pristine (0001) facet of β-phase Si$_{3}$N$_{4}$, surface N atom (bonded to 2 Si, and to Si of the adsorbate; 0.2 Å below the adsorbate-free surface's top heavy atom) beside reacted SiH2I2 (split into H2ISi (on N and Si) and I (on Si)), coverage = 0.67/nm2
functional: HSE06 ΔSCF on r2SCAN+rVV10 geometries
remark: its lab check passed, but had no case like this; the surface is metastable, as it has a lower form; other products may be lower
BE(N 1s) relative to E$_{vac}$ of the surface prior to adsorption (single-line experimental calibration): 403.48 eV
E$_{B}$(N 1s) − E$_{B}$(substrate N 1s): 0.82 eV